First-principles data

r2SCAN+rVV10 run on hydroxylated α-cristobalite SiO2(101) with 4.9 single silanols per nm², reaction O-Si(nPr)(OMe)2* + H → O-Si(nPr)(OMe)* + MeOH (ligand's removal by a hydrogen atom; following O-H* + Si(nPr)(OMe)3 → O-Si(nPr)(OMe)2* + MeOH; the grafted Si is bonded to one O of the surface), 1.63 nm² cell finished: R(H-O) in the transition-state geometry, new bond = 1.09 angstrom, TS bond length of the Si–O bond that is cleaved = 1.86 angstrom, lower bound on the TS imaginary frequency = 287 cm-1